r²SCAN run on Ir-Rh-Ni compound IrRh₅Ni₃ in P31m, #157 (remark: doubtful: two programs disagree under PBEsol) finished: DOS near EF (about ±0.2 eV) = 1.255 states/eV per atom
LDA run on V-Pd compound V₂Pd in P4/nmm, #129 finished: DOS near EF (about ±0.2 eV) = 0.857 states/eV per atom
GGA-PBEsol run on Mg-Mo-Pt compound MgMo₂Pt₃ in P4/mmm, #123 (remark: doubtful: the average over energy may be far from the value at the Fermi level itself, and can even change the other way) finished: DOS near EF (about ±0.2 eV) = 0.704 states/eV per atom
LDA run on barium iridium fluoride (BaIrF₆) in R-3m, #166 finished: DOS near EF (about ±0.2 eV) = 0.922 states/eV per atom, spin polarization near EF = -93.49 %, maximum local spin moment = 0.630 μ_B
r2SCAN+D3(BJ)-ATM run on vanadium molybdenum silicide (VMoSi₄) in C2/m, #12, using the TaMoSi₄ cell parameters finished: DOS near EF (about ±0.2 eV) = 0.357 states/eV per atom
GGA-PBEsol run on Li2Hg2PSb in R3m finished: DOS near EF (about ±0.2 eV) = 0.096 states/eV per atom, Hill-averaged shear modulus GH = 22.93 GPa, E_VRH = 59.58 GPa, C11 = 79.09 GPa, C12 = 36.51 GPa, C13 = 30.67 GPa
GAM run on Cr-Tl compound Cr₂Tl in I4/mmm, #139 finished: DOS near EF (about ±0.2 eV) = 1.074 states/eV per atom, mean Fermi speed = 2.434 10⁵ m/s
optB86b-vdW run on scandium oxide (Sc₂O) in P6₃mc, #186 finished: DOS near EF (about ±0.2 eV) = 0.905 states/eV per atom
GGA-PBEsol run on Sr-Mg-Sn compound SrMg₂Sn₂ in I4/mmm, #139 finished: DOS near EF (about ±0.2 eV) = 0.390 states/eV per atom, Hill-averaged shear modulus GH = 15.67 GPa, E_VRH = 41.75 GPa, C11 = 69.94 GPa, C12 = 20.38 GPa, C13 = 30.03 GPa
HSE06 run on Sc2Au3Ag in P4mm finished: DOS near EF (about ±0.2 eV) = 0.290 states/eV per atom
rVV10 run on Fe-Pb compound FePb₂ in P4₂/mnm, #136 (remark: not the ground state) finished: DOS near EF (about ±0.2 eV) = 1.263 states/eV per atom, spin polarization near EF = -58.87 %, maximum local spin moment = 1.840 μ_B
GGA-PBEsol run on Cu4Si in Im-3m finished: DOS near EF (about ±0.2 eV) = 0.260 states/eV per atom, Hill-averaged shear modulus GH = 41.55 GPa, E_VRH = 110.8 GPa, C11 = 140.5 GPa, C12 = 96.61 GPa, C44 = 63.64 GPa
r²SCAN run on MgYIr2Ga2 in P-3m1, +2% biaxial strain in the (0001) plane, other dimensions held finished: DOS near EF (about ±0.2 eV) = 0.272 states/eV per atom, strain-induced change in total energy = 15.10 meV per atom, average in-plane stress (tensile positive) = 6.406 GPa
GGA-PBEsol run on Cr-Au compound CrAu₃ in Pm-3m, #221 finished: DOS near EF (about ±0.2 eV) = 0.490 states/eV per atom, mean Fermi speed = 4.708 10⁵ m/s, spin polarization near EF = 2.16 %, Hill-averaged shear modulus GH = 27.40 GPa, E_VRH = 77.72 GPa, C11 = 179.1 GPa
HSEsol run on yttrium cobalt telluride (Y₂Co₂Te) in P-6m2, #187 finished: DOS near EF (about ±0.2 eV) = 0.409 states/eV per atom, spin polarization near EF = 45.15 %, maximum local spin moment = 1.929 μ_B
LDA (VWN) run on C49 HfSi2 in Cmcm, +1% biaxial strain in the (010) plane finished: DOS near EF (about ±0.2 eV) = 0.259 states/eV per atom
GGA-PBEsol run on InAl3N2As2 in P3m1, at 10 GPa finished: DOS near EF (about ±0.2 eV) = 0.087 states/eV per atom
HSE03 run on Ni-Ga-Sn compound NiGaSn in F-43m, #216 finished: DOS near EF (about ±0.2 eV) = 0.271 states/eV per atom, mean Fermi speed = 12.08 10⁵ m/s
LDA run on Ti-Ir-Co compound Ti₃IrCo₂ in P4/mmm, #123 finished: DOS near EF (about ±0.2 eV) = 1.184 states/eV per atom, maximum local spin moment = 0.000 μ_B
revTPSS run on NaCl-type HfC, uniaxial [110] strain of +1% finished: DOS near EF (about ±0.2 eV) = 0.142 states/eV per atom, strain-induced change in total energy = 1.638 meV per atom, σ_uniaxial (tensile > 0) = 4.337 GPa
LDA run on Ag2CuSbTe4 in I-42m, +2% uniaxial strain along [100] finished: DOS near EF (about ±0.2 eV) = 0.453 states/eV per atom, strain-induced change in total energy = 0.906 meV per atom, σ_uniaxial (tensile > 0) = 0.504 GPa
GGA-PBEsol run on Hf-V compound HfV₅ in P-3m1, #164 finished: DOS near EF (about ±0.2 eV) = 1.556 states/eV per atom, Hill-averaged shear modulus GH = 29.02 GPa, E_VRH = 82.22 GPa, C11 = 199.8 GPa, C12 = 173.7 GPa, C13 = 131.0 GPa
HSE06 run on hafnium zirconium vanadium nitride (HfZr₂VN₄) in P3m1, #156 finished: DOS near EF (about ±0.2 eV) = 0.369 states/eV per atom
r²SCAN run on GeSi₆C in P3m1, #156 finished: DOS near EF (about ±0.2 eV) = 0.071 states/eV per atom
HSE06 run on Zr4RuCu in Cmmm, +1% biaxial strain in the (100) plane, other dimensions held finished: DOS near EF (about ±0.2 eV) = 0.519 states/eV per atom, strain-induced change in total energy = 3.581 meV per atom, average in-plane stress (tensile positive) = 2.871 GPa
GGA-PBEsol run on Er-Au-Cu compound ErAuCu₄ in F-43m, #216, under biaxial strain of -2.4% in the (001) plane finished: DOS near EF (about ±0.2 eV) = 1.372 states/eV per atom, spin polarization near EF = -58.44 %, maximum local spin moment = 2.603 μ_B, strain-induced change in total energy = 10.36 meV per atom, average in-plane stress (tensile positive) = -5.093 GPa
r²SCAN run on VRuAgZn in F-43m finished: DOS near EF (about ±0.2 eV) = 0.678 states/eV per atom, mean Fermi speed = 3.174 10⁵ m/s, spin polarization near EF = 30.22 %, maximum local spin moment = 1.798 μ_B
r2SCAN-L run on Nb₄InC₂S in P-6m2, #187 finished: DOS near EF (about ±0.2 eV) = 0.409 states/eV per atom
revTPSS run on ordered Ti₀.₅Zr₀.₅Zn in Fm-3m, #225 finished: DOS near EF (about ±0.2 eV) = 0.323 states/eV per atom
r2SCAN+SOC run on Nb3CrC4 in Pm-3m, -2% biaxial strain in the (001) plane finished: DOS near EF (about ±0.2 eV) = 0.299 states/eV per atom, maximum local spin moment = 2.437 μ_B, largest single-atom μ_orb (magnitude) = 0.011 μ_B
LDA run on ordered Sn₀.₁₂₅Ge₀.₆₂₅Si₀.₂₅ in Cmm2, #35 finished: DOS near EF (about ±0.2 eV) = 0.030 states/eV per atom
HSE06 run on Fe-Ni-Tl compound Fe₂Ni₂Tl in R-3m, #166 finished: DOS near EF (about ±0.2 eV) = 0.484 states/eV per atom, spin polarization near EF = -51.79 %, maximum local spin moment = 3.337 μ_B